Calculated properties

1. AlGa3B4N8 (Pm, No. 6), C_N (site 2 of 8), 6.25% C-doped: HSE06+D3(BJ) (remark: doubtful: the cell isn't fully relaxed) calculated gap between filled and empty levels 0.000 eV, net spin moment of the cell 0.333 μB, largest spin moment on one atom 0.132 μB
2. HgCd3MgTe5 (Cm, No. 8), (010) surface, 4.6 Å thick film: WC electron affinity 3.29 eV